| crystal | symmetry | system | theory | remark | result | expt. |
|---|---|---|---|---|---|---|
| double perovskite Sr2LiReO6 | Fm-3m, #225 | - | LDA | - | formation energy -2.86 eV per atom | - |
| 3R-moly disulfide | - | nanosheet, 1-layer | LDA | - | electron affinity 4.36 eV | MoS2 (P63/mmc): electron affinity = 4 eV |
| vanadium aluminium carbide MAX phase | - | neutral C(Al) center, relative to the pure elements, supercell of 32 atoms | LDA | doubtful: it includes the strain energy of another functional's geometry | formation energy 4.66 eV | - |
| W2MoS6 | Cm | - | rev-vdW-DF2 | - | calculated smallest direct gap 1.431 eV | - |
| ThPdSn | F-43m, #216 | La(Th) center, sublattice concentration 1/8 | LDA | doubtful: it includes the strain energy of another functional's geometry | substitution energy 0.17 eV | - |
| HfNb2 | P-3m1, #164 | - | PBEsol | - | lattice constant a 4.702 Å; lattice constant c 5.844 Å; density 10.81 g/cm³; mean distance to the nearest neighbour 2.851 Å; shortest distance between two atoms 2.844 Å | - |
| elemental ruthenium(111) surface | Fm-3m, #225 | slab thickness = 13.2 Å | r²SCAN | - | work function 4.97 eV | Ru (hexagonal close packed, P63/mmc): work function = 4.71 eV |
| Sb2Se2Te | R-3m, #166 | nanosheet, number of layers: 2 | HSE06 | - | calculated band gap 0.71 eV | - |
| ordered Ga0.5Al0.5As0.5Sb0.5(11-20) surface | P3m1, #156 | slab thickness = 4.2 Å | HSE06 | - | electron affinity 3.57 eV | - |
| Mg4Cd3O7 | C2/m, #12 | - | r²SCAN | - | mean distance from Cd to its 6 nearest neighbours 2.301 Å | - |
| In2Mn2O7 | Fd-3m, #227 | neutral V(Mn) center, supercell of 44 atoms | PBE | - | calculated widest gap near the Fermi level 0.363 eV; calculated gap between filled and empty levels 0.000 eV | - |
| TiO2(B) | C2/m | (001) surface, 6.3 Å film | PBEsol | - | calculated band gap 2.54 eV | TiO2 (TiO2 (B), C2/m): band gap = 3.0 eV (n-type) |
| AsSbSTe2 | R3m, #160 | nanosheet, 1-layer | LDA | - | ionization potential 5.12 eV | - |
| ordered CdS0.5Se0.5(100) surface | Pmn21, #31 | slab thickness = 6.3 Å | PBEsol | - | ionization potential 5.74 eV | - |
| ordered W0.5Mo0.5 | Pmmm, #47 | - | PBEsol | - | lattice constant a 3.142 Å; lattice constant b 4.447 Å; lattice constant c 8.897 Å; density 14.95 g/cm³; mean distance to the nearest neighbour 2.722 Å; shortest distance between two atoms 2.722 Å | - |
| yttrium orthoniobate | P21, #4 | neutral V(Nb) center, relative to the pure elements, supercell of 24 atoms | PBEsol | - | formation energy 14.18 eV | - |